Calculated properties

| Compound | Space group | System | Method | Result |
|---|---|---|---|---|
| MgO$_3$V | Cmcm, No. 63 | Sb$_\text{V}$, substitution level 1/6 | DFT-HSE06 | calculated occupied-unoccupied gap 1.467 eV; net spin magnetisation per cell 4 Bohr magnetons; maximum local spin moment 1.030 Bohr magnetons |
| IrMnO4 | I41md | neutral Ir-on-Mn antisite, 24-atom cell | r2SCAN+rVV10 | calculated occupied-unoccupied gap 0.000 eV |
| Sr2AlNbO6 | Fm-3m | Cr substituting for Nb, 1 in 4 | DFT-HSE06 | calculated occupied-unoccupied gap 1.880 eV; net spin magnetisation per cell 1 Bohr magnetons; maximum local spin moment 1.084 Bohr magnetons |
| Ba$_{2}$TbSbO$_{6}$ | Fm$\bar{3}$m | In at the Tb position, 1 in 4 | r2SCANh | calculated occupied-unoccupied gap 2.275 eV; net spin magnetisation per cell 18 Bohr magnetons; maximum local spin moment 5.886 Bohr magnetons |
| In4N3P | Pm | - | DFT-HSE06 | calculated occupied-unoccupied gap 0.080 eV |
| AsGaIn$_2$Sb$_2$ | I$\bar{4}$m2, No. 119 | Zn$_\text{In}$, substitution level 1/10 | DFT (LDA) | calculated occupied-unoccupied gap 0.000 eV |
| chalcopyrite CuInSe$_2$ | - | - | r2SCAN+D3(BJ)-ATM | calculated occupied-unoccupied gap 0.061 eV |
| AlGaNP | Cm, No. 8 | - | DFT (LDA) | calculated occupied-unoccupied gap 0.000 eV |
| PtS$_4$Se$_4$Sn$_3$ | Pm, No. 6 | neutral V$_\text{Sn}$ (next to 2 S and 4 Se), 24 atoms per supercell | DD-r2SCANH | calculated occupied-unoccupied gap 0.104 eV |
| ordered Mg$_{0.5}$Cd$_{0.5}$S | P3m1, No. 156 | neutral Mg$_\text{i}$, 32 atoms per supercell | r2SCAN0 | calculated occupied-unoccupied gap 2.097 eV |
| BiLiSe$_4$Sn$_2$ | P2/m, No. 10 | - | DFT-HSE06 | calculated occupied-unoccupied gap 0.000 eV |
| AlMnPtTi | F$\bar{4}$3m, No. 216 | Ag$_\text{Pt}$, substitution level 1/8 | DFT-r2SCAN | calculated occupied-unoccupied gap 0.000 eV |
| AsIn$_6$NP$_4$ | R3, No. 146 | S$_\text{P}$ (site 2 of 2), substitution level 1/8 | DFT-HSE06 | calculated occupied-unoccupied gap 0.000 eV |
| O$_{11}$SrTa$_4$ | P6$_3$22, No. 182 | Zr$_\text{Ta}$ (site 2 of 2), substitution level 1/8 | sX-LDA | calculated occupied-unoccupied gap 2.280 eV; net spin magnetisation per cell 1 Bohr magnetons; maximum local spin moment 0.517 Bohr magnetons |
| AsSb$_3$Se$_6$ | P2$_1$/m, No. 11 | - | OFR2 | calculated occupied-unoccupied gap 0.078 eV |
| GeSi$_{13}$ | R3m, No. 160 | P$_\text{Si}$ (site 2 of 13), 7.69% P doping | DFT (LDA) | calculated occupied-unoccupied gap 0.000 eV |
| Ba2GeNAs | P21/m | - | DFT-PBEsol | calculated occupied-unoccupied gap 0.000 eV |
| As$_2$FeO$_6$Sr$_2$ | C2/m, No. 12 | neutral O$_\text{i}$, 33 atoms per supercell | DFT-HSE06 | calculated occupied-unoccupied gap 2.842 eV; net spin magnetisation per cell 12 Bohr magnetons; maximum local spin moment 3.549 Bohr magnetons |
| GaN$_6$Sc$_4$Y | P2/m, No. 10 | neutral V$_\text{N}$ (site 1 of 4), 24 atoms per supercell | optB88-vdW | calculated occupied-unoccupied gap 0.000 eV |
| Cu$_2$F$_2$H$_3$KO$_8$P$_2$ | C2/m, No. 12 | - | DFT-HSE06 | calculated occupied-unoccupied gap 3.941 eV; maximum local spin moment 0.804 Bohr magnetons |
| AsCaCoFO$_4$ | C2/c, No. 15 | - | DFT-PBEsol | calculated occupied-unoccupied gap 0.199 eV |
| PbSe$_2$ | I4/mcm, No. 140 | Ti$_\text{Pb}$, substitution level 1/8 | DFT (LDA) | calculated occupied-unoccupied gap 0.000 eV |
| ordered Sn$_{0.1}$Si$_{0.4}$Ge$_{0.5}$ | Imm2, No. 44 | neutral V$_\text{Si}$ (site 3 of 4), 30 atoms per supercell | DFT-PBEsol | calculated occupied-unoccupied gap 0.000 eV |
| HgSe$_2$Te$_2$Zn$_3$ | R3m, No. 160 | - | DFT-PBEsol | calculated occupied-unoccupied gap 0.000 eV |
| Ag$_2$CdGeSe$_2$Te$_2$ | Fmm2, No. 42 | As$_\text{Te}$, substitution level 1/8 | DFT-HSE06 | calculated occupied-unoccupied gap 0.000 eV |
| B1 SSr | - | neutral H$_\text{i}$, 32 atoms per supercell | GW (G0W0@r2SCAN) | calculated occupied-unoccupied gap 1.923 eV |
| Cd$_4$Te$_7$Zn$_3$ | Imm2, No. 44 | neutral Cu$_\text{i}$, 28 atoms per supercell | DFT-HSE06 | calculated occupied-unoccupied gap 0.000 eV |
| Bi$_2$O$_6$Sr | P$\bar{3}$1m, No. 162 | - | DFT-HSE06 | calculated occupied-unoccupied gap 2.725 eV |
| scheelite-type O$_4$VY | - | neutral Y$_\text{V}$, 24 atoms per supercell | DFT-HSE06 | calculated occupied-unoccupied gap 1.718 eV; net spin magnetisation per cell 2 Bohr magnetons; maximum local spin moment 0.510 Bohr magnetons |
| Fr$_2$NiO$_2$ | I4/mmm, No. 139 | N$_\text{O}$, substitution level 1/10 | DFT-HSE06 | calculated occupied-unoccupied gap 1.825 eV; net spin magnetisation per cell 9 Bohr magnetons; maximum local spin moment 1.409 Bohr magnetons |
| HgSSeZn | Pm, No. 6 | neutral S$_\text{Se}$ (next to 3 Hg and 1 Zn), 32 atoms per supercell | DFT-PBEsol | calculated occupied-unoccupied gap 0.096 eV |
| hexagonal MoSi$_2$ | - | - | DFT-PBEsol | calculated occupied-unoccupied gap 0.038 eV |